{"compound": "Ba2SrLa3N3O3", "space_group": "Cm", "method": "DFT (LDA)", "remark": "doubtful: it includes the strain energy of another functional's geometry", "energy of mixing from BaLaNO and SrLaNO in the R3m structure [meV/atom]": 3.504}